Computed values

According to DFT-PBE, HgGeN2 in P3m1 (on the lattice of CdGeN2) has a density of states within about 0.2 eV of the Fermi level of 0.140 states/eV per atom and a mean Fermi velocity of 1.792 10⁵ m/s.
According to DFT (LDA), VNbCSi in R3m has a density of states within about 0.2 eV of the Fermi level of 0.916 states/eV per atom and a mean Fermi velocity of 3.442 10⁵ m/s.
According to PBE+D3(BJ), TaWS2Se2 in P-6m2 (+1.5% biaxial strain in the (0001) plane) has a density of states within about 0.2 eV of the Fermi level of 0.445 states/eV per atom, an energy relative to the unstrained cell of 6.489 meV/atom and a mean in-plane stress, positive in tension of 3.531 GPa.
At the DFT (LDA) level, a 2D slab of IrO2 (ε_biax = +2% in plane) shows a density of states within about 0.2 eV of the Fermi level of 0.906 states/eV per atom and a mean in-plane stress, positive in tension of 3.917 N/m.
At the DFT (LDA) level, LaTiO2S in P4/mmm shows a density of states within about 0.2 eV of the Fermi level of 0.398 states/eV per atom.
According to DFT-PBEsol, C15 HfZn2 in Fd-3m has a density of states within about 0.2 eV of the Fermi level of 1.165 states/eV per atom.
According to DFT-PBEsol, Fe2Co2Au3 in I4mm has a density of states within about 0.2 eV of the Fermi level of 1.014 states/eV per atom, a spin polarisation near the Fermi level of -69.13 % and a largest spin moment on one atom of 2.870 μB.
According to DFT-PBEsol, NbCrCSi in P4/mmm has a density of states within about 0.2 eV of the Fermi level of 0.583 states/eV per atom, a mean Fermi velocity of 3.510 10⁵ m/s, a spin polarisation near the Fermi level of 5.58 % and a largest spin moment on one atom of 1.671 μB.
At the LAK level, Zr2Nb3CN4 in Immm shows a density of states within about 0.2 eV of the Fermi level of 0.386 states/eV per atom.
According to DFT-PBEsol, BaCaGe2O6 in P4/mmm (using the BaCaSn2O6 cell parameters) (remark: doubtful) has a density of states within about 0.2 eV of the Fermi level of 0.135 states/eV per atom.
According to DFT (r2SCAN), PbSi3C2Ge2 in Cmm2 has a density of states within about 0.2 eV of the Fermi level of 0.256 states/eV per atom.
At the DFT-PBEsol level, NaAuCl2 in Amm2 shows a density of states within about 0.2 eV of the Fermi level of 0.094 states/eV per atom.
At the DFT-PBE level, fluorite-type PtSn2 shows a density of states within about 0.2 eV of the Fermi level of 0.361 states/eV per atom, a shear modulus (Hill average) of 24.58 GPa, a Young's modulus (Hill average) of 67.71 GPa, an elastic constant C11 of 132.7 GPa, an elastic constant C12 of 71.63 GPa and an elastic constant C44 of 21.26 GPa.
At the revTPSS level, WZrSiGe in Pmm2 (on the lattice of WTiSiGe) shows a density of states within about 0.2 eV of the Fermi level of 0.375 states/eV per atom.
According to DFT-PBEsol, Pt3Fe2Ni5 in P4/mmm has a density of states within about 0.2 eV of the Fermi level of 1.162 states/eV per atom, a spin polarisation near the Fermi level of -29.53 % and a largest spin moment on one atom of 2.847 μB.
At the DFT (r2SCAN) level, beta-tin Ge shows a density of states within about 0.2 eV of the Fermi level of 0.365 states/eV per atom, a mean Fermi velocity of 13.77 10⁵ m/s and an energy relative to the P63/mmc structure of 350.9 meV/atom.
According to PBE+D3(BJ), InBNSb in Cm has a density of states within about 0.2 eV of the Fermi level of 0.347 states/eV per atom and a mean Fermi velocity of 6.553 10⁵ m/s.
At the DFT-PBE level, VZn2Al in P4/mmm ((100) plane strained biaxially by -2%) shows a density of states within about 0.2 eV of the Fermi level of 0.341 states/eV per atom, a mean Fermi velocity of 4.359 10⁵ m/s, an energy relative to the unstrained cell of 9.448 meV/atom and a mean in-plane stress, positive in tension of -5.292 GPa.
At the DFT-PBEsol level, Sn4ZnSe5 in I4/mmm (remark: doubtful) shows a density of states within about 0.2 eV of the Fermi level of 0.089 states/eV per atom.
According to MS2, 1T-PtSe2 ((0001) plane strained biaxially by -3%) has a density of states within about 0.2 eV of the Fermi level of 0.176 states/eV per atom and a mean Fermi velocity of 4.134 10⁵ m/s.
At the DFT-PBE level, BaCuGaP2 in I-4m2 (remark: doubtful) shows a density of states within about 0.2 eV of the Fermi level of 0.104 states/eV per atom.
At the DFT-PBE level, alpha-NiS in P63/mmc ((11-20) plane strained biaxially by -1.2%) shows a density of states within about 0.2 eV of the Fermi level of 0.615 states/eV per atom.
At the DFT-PBE level, TaNbN2 in P-6m2 shows a density of states within about 0.2 eV of the Fermi level of 0.194 states/eV per atom and a mean Fermi velocity of 4.285 10⁵ m/s.
At the vdW-DF-cx level, AlCu in P4/mmm shows a density of states within about 0.2 eV of the Fermi level of 0.320 states/eV per atom and a mean Fermi velocity of 9.433 10⁵ m/s.